Calculated properties

Ti-Mn-Ru compound Ti4MnRu3 (space group P4/mmm, tetragonal), (103) surface
functional: DFT (r2SCAN)
work function: 4.2 eV